r²SCAN+rVV10 gives the reaction O-SiCl3* + H2 → O-SiHCl2* + HCl (co-reactant's ligand exchange; following O-H* + SiCl4 → O-SiCl3* + HCl; the grafted Si is bonded to one O of the surface) on α-cristobalite SiO2(101) with a single-silanol surface concentration of 4.9 × 10¹⁴ cm⁻² (cell area 1.63 nm²) a post-reaction bond distance R(Si-H) of the newly formed bond of 1.47 Å.